Q: What does rev-vdW-DF2 give for monoclinic Mn2PAsS6 (#8)?
A: The mean interlayer d-spacing is 6.234 Å.

Task: estimate the PBE+D3(BJ) result for monoclinic NbOBrI (#5).
Answer: mean interlayer d-spacing 7.181 Å

Q: What does rev-vdW-DF2 give for monoclinic MoWTe4 (#8)?
A: The mean interlayer d-spacing is 7.065 Å.

Task: estimate the PBE+D3(BJ) result for HfSn3Se8 (P2/m).
Answer: mean interlayer d-spacing 6.029 Å

Task: estimate the rev-vdW-DF2 result for monoclinic FeCuI4 (#10).
Answer: mean interlayer d-spacing 6.598 Å

Task: estimate the PBE+D3(BJ) result for monoclinic Pt2HfSe6 (#12).
Answer: mean interlayer d-spacing 5.704 Å

Q: What does r2SCAN+D3(BJ) give for monoclinic Ga2AsI (#8)?
A: The mean interlayer d-spacing is 7.594 Å.

Q: What does PBE+D3(BJ) give for monoclinic In4TeSeS2 (#8)?
A: The mean interlayer d-spacing is 8.412 Å.

Task: estimate the PBE+D3(BJ) result for VNbSe4 (P2/m).
Answer: mean interlayer d-spacing 6.014 Å

Task: estimate the PBE+D3(BJ) result for monoclinic BiSb3Te6 (#8).
Answer: mean interlayer d-spacing 6.199 Å

Task: estimate the PBE+D3(BJ) result for monoclinic ZnSn7O8 (#8).
Answer: mean interlayer d-spacing 4.721 Å

Task: estimate the PBE+D3(BJ) result for monoclinic CuClBr (#8).
Answer: mean interlayer d-spacing 5.728 Å